Calculated properties

Compound	Symmetry	Case	Method	Remark	Result
Ag5Pd	Cmmm	ε_biax = +2.4% in the (100) plane	PBEsol	-	lowest optical phonon at the zone centre (negative if imaginary) 87.31 cm⁻¹
Pb2TiBaO6	P4mm	-	PBEsol0	-	calculated smallest direct gap 3.224 eV
CsLiTeCl6	P312	at 6 GPa	PBEsol	-	calculated band gap 2.11 eV
D019 Co3Mo	P6_3/mmc	-	r2SCAN+rVV10	-	density of states within about 0.2 eV of the Fermi level 0.641 states/eV per atom; spin polarisation near the Fermi level 22.29 %; largest spin moment on one atom 0.788 μB
ZnCd3STe3	R3m	-	Stillinger-Weber (force field)	-	lowest optical phonon at the zone centre (negative if imaginary) 37.88 cm⁻¹
TiHfPb2O6	R3	-	r2SCAN	doubtful: two programs disagree under PBEsol	lattice constant c 20.53 Å
CdNi4Sc	F-43m	-	HSE06	-	formation energy -0.30 eV per atom
GaFe2MoN	P4/mmm	-	r2SCAN+SOC	-	net magnetic moment 0.81 μB per atom
Au3Zr2Cd	P4/mmm	-	PBEsol	-	density of states within about 0.2 eV of the Fermi level 0.708 states/eV per atom; Drude plasma energy (mean over directions) 6.102 eV; Drude plasma energy (in the basal plane) 6.691 eV; resistivity times mean free path, ρλ (mean over directions) 8.633 10⁻¹⁶ Ω m²; resistivity times mean free path, ρλ (in the basal plane) 6.976 10⁻¹⁶ Ω m²; resistivity times mean free path, ρλ (along c) 16.44 10⁻¹⁶ Ω m²
ScTlFr2Cl6	Fm-3m	-	r2SCAN+SOC	-	hole mass (harmonic mean over directions) 0.719 m_e
CuNb2	P4/nmm	-	r2SCAN	-	volume 16.1 Å³ per atom
SiC	Imm2	ε_biax = +3% in the (001) plane	PBEsol	-	energy relative to the unstrained cell 29.59 meV/atom; mean in-plane stress, positive in tension 13.47 GPa
AgCaSbO4	I-4	-	MACE-MPA-0 (machine-learned potential)	doubtful: it relaxed to a cell whose proportions differ from the given one's by over 8%	shear modulus (Hill average) 9.33 GPa; Young's modulus (Hill average) 25.99 GPa; elastic constant C11 49.09 GPa; elastic constant C12 36.25 GPa; elastic constant C13 35.99 GPa; elastic constant C33 47.64 GPa
CuAuY2	P4/mmm	-	PET-MAD-S 1.6 (machine-learned potential)	-	shear modulus (Hill average) 32.17 GPa; Young's modulus (Hill average) 84.86 GPa; elastic constant C11 120.7 GPa; elastic constant C12 53.39 GPa; elastic constant C13 58.03 GPa; elastic constant C33 123.1 GPa
TiO2-II	Pbcn	+2.4% strain along [010], no Poisson relaxation	Buckingham (force field)	-	energy relative to the unstrained cell 6.122 meV/atom; uniaxial stress, positive in tension 7.978 GPa
MgTaCo2	P4/mmm	+1.6% biaxial strain in the (001) plane	HSE06	doubtful	lowest optical phonon at the zone centre (negative if imaginary) 160.9 cm⁻¹